{"formula": "SrAuIn2", "sg": "Cmcm", "xc": "r2SCAN", "Drude plasma energy ħΩ_p [eV]": 4.07, "root mean square (RMS) electron velocity on the Fermi surface [×10⁵ m/s]": 7.27, "ρ_0 × λ [×10⁻¹⁶ Ω m²]": 23.4, "minimum unscreened plasma frequency [eV]": 3.77, "largest intraband plasma frequency [eV]": 4.61, "ρλ along the most favorable axis [×10⁻¹⁶ Ω m²]": 18.1}
{"formula": "ScWC2", "sg": "P63/mmc", "xc": "r2SCAN", "Drude plasma energy ħΩ_p [eV]": 4.22, "root mean square (RMS) electron velocity on the Fermi surface [×10⁵ m/s]": 3.17, "ρ_0 × λ [×10⁻¹⁶ Ω m²]": 9.66, "minimum unscreened plasma frequency [eV]": 3.24, "largest intraband plasma frequency [eV]": 4.63, "ρλ along the most favorable axis [×10⁻¹⁶ Ω m²]": 7.66}
{"formula": "Pd3Ge", "sg": "Pm-3m", "xc": "r2SCAN", "Drude plasma energy ħΩ_p [eV]": 1.64, "root mean square (RMS) electron velocity on the Fermi surface [×10⁵ m/s]": 2.31, "ρ_0 × λ [×10⁻¹⁶ Ω m²]": 49.5}
{"formula": "Ni8Si2P", "sg": "Immm", "xc": "r2SCAN", "Drude plasma energy ħΩ_p [eV]": 3.51, "root mean square (RMS) electron velocity on the Fermi surface [×10⁵ m/s]": 3.29, "ρ_0 × λ [×10⁻¹⁶ Ω m²]": 14.4, "minimum unscreened plasma frequency [eV]": 2.93, "largest intraband plasma frequency [eV]": 3.97, "ρλ along the most favorable axis [×10⁻¹⁶ Ω m²]": 10.5}